Computed values

r²SCAN+rVV10 gives lone cobalt atom on a free-standing one-layer 1H-WS2 membrane with a top-side S vacancy dimer (remark: not checked against measurements) a barrier to pass through the sheet from where it lands (from above) of 3.33 eV and a barrier to pass through the sheet from where it lands (from below) of 2.06 eV.
r²SCAN+rVV10 predicts that an F atom (bonded to 2 Hf of the surface) of the adsorbed product of the step MoF6 → MoF5* + F* on clean monoclinic HfO2(-111) surface (θ = 0.76 nm⁻²) (remark: the product may have lower forms) has a shortest bond length F-Hf (to the surface) of 2.12 Å, a longest bond length F-Hf (to the surface) of 2.13 Å and a height above the adsorbate-free surface's top heavy atom of 0.0 Å.
r²SCAN-D4/SMD//B3LYP-D4 with no outer waters and a literature proton hydration energy gives the single-electron reduction of the [VOCl2(H2O)3]⁺ cation to its neutral form in water (remark: the same calculation in ωB97M-V/SMD missed its lab check; the method's mean absolute error on like measurements is 0.26 V) a standard reduction potential vs SHE of 1.43 V.
DFT-r2SCAN predicts that the complex formed by substitutional Nb on the Mo site and a H interstitial defect in molybdenite (MoS2) (P63/mmc) (2H polytype, at the measured lattice, charge 0, Cs symmetry, local vibrational mode: the highest of 3, mainly a stretch of S-H) (remark: the structure may be metastable in r2SCAN) has a share of the mode's kinetic energy (on the defect's H) of 0.97, a share of the mode's kinetic energy (on an S 1.36 Å from the defect's H) of 0.03 and an angle of the motion from the c axis (for the defect's H) of 8 degrees.
harmonic transition-state theory on RPBE//rev-vdW-DF2 gives cyclo[CH(SiCl)CHCHCHCH]* → Cp(ads) + SiCl* on the Si-terminated (10-12) surface of TaSi2 a log10 of the forward rate constant in s⁻¹ (200 °C) of 7.7, a log10 of the forward rate constant in s⁻¹ (300 °C) of 8.9, a log10 of the forward rate constant in s⁻¹ (400 °C) of 9.7 and a log10 of the backward rate constant in s⁻¹ (300 °C, per site at unit coverages) of 4.9.
harmonic transition-state theory on optB88-vdW//rev-vdW-DF2 predicts that CHCHCHCHCO* + O* -> CCHCHCHCO* + OH* on Co (0001) (remark: the same calculation in rev-vdW-DF2 missed its lab check on barriers) has a log10 of the forward rate constant in s⁻¹ (200 °C, per site at unit coverages) of 1.4, a log10 of the forward rate constant in s⁻¹ (300 °C, per site at unit coverages) of 3.5, a log10 of the forward rate constant in s⁻¹ (400 °C, per site at unit coverages) of 5.0 and a log10 of the backward rate constant in s⁻¹ (300 °C, per site at unit coverages) of 4.8.
r²SCAN+rVV10 gives pseudomorphic Mo/Ta(100) (2 monolayers) a work function of 3.91 eV, a shortest distance from the first layer to substrate Ta of 2.85 Å, a Bader charge per atom of the first layer of -0.20 e, a magnitude of the top layer's Hirshfeld spin moment per atom of 0.90 μB and a top layer's d-band centre relative to the Fermi level of -0.05 eV.
DFT-HSE06 predicts that a Si vacancy in Si-I (μ_tot(q = +2) = 0 μB, μ_tot(q = +1) = 1 μB) (remark: may be wrong, to judge by measurements; such energies were too low in their lab check) has a vertical emission energy if radiative (electron capture at charge +2) of 0.94 eV and a vertical photoionization energy (hole release from charge +2) of 0.20 eV.
LAK + Boltzmann transport with a constant mean free path predicts that Sr10Al4Si6O (Immm) (relaxed using the r2SCAN functional, a the shortest axis and c the longest) (remark: the same calculation in r2SCAN missed its lab check; the mean Hall coefficient's sign depends on the scattering that is assumed; so anisotropic that a polycrystal's value can lie far from the mean; numerically unsure, as it hardly conducts in one direction) has an ordinary weak-field Hall coefficient at 295 K (negative if electron-like) (field along a) of 182 ×10⁻¹⁰ m³/C, an ordinary weak-field Hall coefficient at 295 K (negative if electron-like) (field along b) of 3.32 ×10⁻¹⁰ m³/C, an ordinary weak-field Hall coefficient at 295 K (negative if electron-like) (field along c) of 8.82 ×10⁻¹⁰ m³/C and an ordinary weak-field Hall coefficient at 295 K (negative if electron-like) (averaged over directions) of 64.6 ×10⁻¹⁰ m³/C.
DFT-r2SCAN gives substitutional Ga on the In site in bixbyite In2O3 (S6 site of the In sublattice, no net charge) a distance from Ga to O (the 6 nearest O) of 2.05 Å and a stretching force constant between Ga and O (the 6 nearest O) of 1.6 eV/Å².
DFT-HSE06 predicts that substitutional Cl on the N site in ordered Ga0.125Al0.875N (Cm) (ordered alloy, 4b site with 3 Al and 1 Ga nearest neighbors at an average distance of 1.90 Å) has a distance from the Cl atom to its nearest neighbour, Al (charge +2) of 2.27 Å, a displacement of the Cl atom from the lattice site (charge +2) of 0.07 Å, a distance from the Cl atom to its nearest neighbour, Al (charge +1) of 2.26 Å, a displacement of the Cl atom from the lattice site (charge +1) of 0.10 Å, a distance from the Cl atom to its nearest neighbour, Al (charge 0) of 2.25 Å and a displacement of the Cl atom from the lattice site (charge 0) of 0.14 Å.
DFT-PBEsol predicts that the Σ7 (111) twist grain boundary in diamond-cubic C (remark: from thin grains and few k-points, so it can be tenths of an eV off) has a highest occupied level relative to the bulk valence band maximum of -0.08 eV and a lowest empty level relative to the bulk conduction band minimum of 0.23 eV.